tetragonal Cu2As (P4/nmm); LDA (VWN); DOS within ~0.2 eV of EF 0.354 states/eV per atom